Computed values

DFT (r2SCAN) predicts that tetragonal ScCr4C4 (I4/m) (at 4 GPa) has a lattice parameter along the a axis of 7.718 angstrom, a unit-cell edge length c of 3.045 angstrom, a theoretical density of 5.510 g/cc, a nearest-neighbor distance averaged over all atoms of 1.949 angstrom, a smallest first-neighbour distance of chromium of 1.881 angstrom and a longest Cr bond length in the first coordination shell of 1.942 angstrom.
r²SCAN0 gives MgGaAlS3Se (P1) a computed band gap of 4.8 eV.
r²SCAN+D3(BJ) predicts that SO2 (Aea2) has an effective mass of electrons of 2.40 m_0.
DFT (PBEsol) predicts that trigonal Ba2CaSb2 (P-3m1) (on the lattice of Ba2SrSb2) has an elastic stiffness constant C33 of 47.73 GPa, an elastic stiffness constant C44 of 14.35 GPa, an isotropic Poisson ratio (VRH) of 0.353, an aggregate compressional wave velocity VP of 2.818 km s⁻¹, an aggregate shear-wave velocity VS of 1.342 km s⁻¹ and a Debye temperature from elastic constants of 130.2 K.
DFT (LDA) gives tetragonal Co5Ir (P4/mmm) a DOS within ~0.2 eV of EF of 1.408 states/eV per atom, a spin polarisation in the vicinity of the Fermi level of -38.42 % and a maximum local spin moment of 1.631 Bohr magnetons.
DFT (PBEsol) predicts that triclinic Ba2Se3 (P-1) has a formation enthalpy of -1.6 eV per atom.
hybrid DFT (HSE06) gives tetragonal Pd2B (I4/mcm) a DOS within ~0.2 eV of EF of 0.304 states/eV per atom.
DFT (LDA) predicts that hexagonal Sc3SnO2 (P63/mmc) has a volume of 14 Å3/atom.
DFT (r2SCAN) predicts that tetragonal Ti8CoPd3 (P4/mmm) (+3% biaxial strain in the (110) plane) has a computed band gap of 0.0 eV.
DFT (r2SCAN) predicts that hexagonal Ni3In has a volume of 13 Å3/atom.
DFT (r2SCAN) predicts that rhombohedral CdTiCl6 (R-3) has a formation enthalpy of -1.6 eV per atom.
DFT (r2SCAN) predicts that tetragonal Hf3Ta2C3N2 (I4/mmm) has a B0 of 290 GPa.
DFT (PBEsol) predicts that orthorhombic Ca4N2Se (Cmcm) has a volume of 19 Å3/atom.
DFT (LDA) predicts that tetragonal InAuSn (I4/mmm) has a DOS within ~0.2 eV of EF of 0.435 states/eV per atom.
DFT (PBEsol) predicts that tetragonal KLaSn2O6 (P4/mmm) (-2.4% uniaxial strain along [100]) has an energy relative to the unstrained structure of 6.838 meV/atom and a uniaxial stress (tension positive) of -6.753 GPa.
r²SCAN+rVV10 predicts that rhombohedral NbS2 (niobium(IV) sulfide) (R-3m) (-3% uniaxial strain along [11-20]) has a volume of 20 Å3/atom.